DFT results

| Formula | Space group | Theory | D(E) averaged from about 0.4 eV below to about 0.4 eV above EF [states/eV per atom] |
|---|---|---|---|
| Ta3SnO8 | P2 | DFT (PBEsol) | 0.370 |
| InB5N4P2 | P-6m2 | HSE06 hybrid DFT | 0.068 |